Calculated properties

ZrO₂ in the antipolar Pbca structure with a cation-site Ti doping level of 6.25% (in-plane lattice fixed to the polar phase's (111) plane at 0% biaxial strain, most stable orientation of this phase, one Zr₃₀Ti₂O₆₄ special quasirandom structure) was studied in r2SCAN (remark: not checked against measurements), where its calculated band gap (counting any defect levels) equals 3.36 eV.